PBEsol+D3(BJ) gives copper(II) sulfide (CuS) [No. 131] (under biaxial strain of +1% in the (001) plane) a density of states within about 0.2 eV of the Fermi level of 0.379 states/eV per atom and a mean Fermi velocity of 6.451 10⁵ m/s.
PBE+D3(BJ) predicts that NaAlOSe [No. 25] (remark: doubtful) has a density of states within about 0.2 eV of the Fermi level of 0.234 states/eV per atom.
DFT (PBEsol) gives GdFeCoGe2 [No. 119] a density of states within about 0.2 eV of the Fermi level of 0.585 states/eV per atom, a spin polarisation near the Fermi level of -8.49 % and a largest spin moment on one atom of 6.802 μB.
DFT (PBE) predicts that WNbCo6 [No. 187] (pressurized to 20 GPa) has a density of states within about 0.2 eV of the Fermi level of 0.944 states/eV per atom.
DFT (PBEsol) gives TiSiN [No. 119] a density of states within about 0.2 eV of the Fermi level of 0.735 states/eV per atom.
DFT (r2SCAN) gives ZrHfGe2Si2 [No. 5] a density of states within about 0.2 eV of the Fermi level of 0.288 states/eV per atom.
AM05 predicts that RuRh [C2] (at 16 GPa) has a density of states within about 0.2 eV of the Fermi level of 0.845 states/eV per atom.
DFT (LDA) gives InPbS2 [P4/mmm] a density of states within about 0.2 eV of the Fermi level of 0.295 states/eV per atom and a mean Fermi velocity of 6.189 10⁵ m/s.
DFT (r2SCAN) gives InGaSbCl [P3m1] a density of states within about 0.2 eV of the Fermi level of 0.257 states/eV per atom.
WC predicts that BiSi3 [No. 229] (under biaxial strain of -1% in the (001) plane) has a density of states within about 0.2 eV of the Fermi level of 0.536 states/eV per atom, an energy relative to the unstrained cell of 2.742 meV/atom and a mean in-plane stress, positive in tension of -2.211 GPa.
DFT (LDA) gives Ir2NiCuAl4 [No. 65] (uniaxial strain ∥ [010]: +1.2%) a density of states within about 0.2 eV of the Fermi level of 0.300 states/eV per atom, an energy relative to the unstrained cell of 0.894 meV/atom and a uniaxial stress, positive in tension of 1.419 GPa.
DFT (r2SCAN) predicts that FeCo4Ni [No. 156] (under biaxial strain of +0.5% in the (0001) plane) has a density of states within about 0.2 eV of the Fermi level of 0.653 states/eV per atom, a spin polarisation near the Fermi level of -61.15 % and a largest spin moment on one atom of 2.715 μB.
DFT (PBE) gives BaSrRu2O6 [No. 38] (uniaxial strain ∥ [100]: +0.5%) a density of states within about 0.2 eV of the Fermi level of 0.617 states/eV per atom, a spin polarisation near the Fermi level of -8.05 %, a largest spin moment on one atom of 0.245 μB, an energy relative to the unstrained cell of 0.259 meV/atom and a uniaxial stress, positive in tension of 1.224 GPa.
DFT (PBE) predicts that HfFe2 [Fd-3m] (no spin) has a density of states within about 0.2 eV of the Fermi level of 1.640 states/eV per atom.
LDA (VWN) gives MnTe [P63/mmc] (+2.25% shear strain between [0001] and [1-100]) (remark: doubtful) a density of states within about 0.2 eV of the Fermi level of 0.464 states/eV per atom.
PBE+D3(BJ) predicts that BiNbSe4 [No. 187] (under biaxial strain of -2.4% in the (0001) plane) has a density of states within about 0.2 eV of the Fermi level of 0.835 states/eV per atom, an energy relative to the unstrained cell of 9.505 meV/atom and a mean in-plane stress, positive in tension of -2.829 GPa.